[DFT (r2SCAN)] LaRh6Ge4 (P-6m2, No. 187): formation energy = -0.79 eV per atom
[r2SCAN+U+rVV10] LuFe2O4 (R-3m): formation energy = -2.39 eV per atom
[r2SCAN+D3] PtTeSe (P3m1, No. 156): formation energy = -0.42 eV per atom
[DFT (r2SCAN)] SrBi2F8 (C2/m, No. 12): formation energy = -3.04 eV per atom
[DFT (r2SCAN)] NaLi2Cl3 (Cmc21, No. 36): formation energy = -2.05 eV per atom
[DFT (r2SCAN)] Ba3BiN (P63/mmc): formation energy = -1.04 eV per atom
[DFT (r2SCAN)] VWC2 (P63/mmc, No. 194): formation energy = -0.32 eV per atom
[r2SCAN+U] MnU2O6 (C2/m, No. 12): formation energy = -3.23 eV per atom